First-principles data

Within r²SCAN with semicore states, an O atom (bonded to 1 In and 3 Zn at 1.96 to 2.18 Å) in amorphous InGaZnO4 (cooled at 3 K/ps) (defect-free, quenched sample 2) (remark: such values missed their lab check; a learned potential made the glass) is found to have a C_Q(¹⁷O) of -2.49 MHz.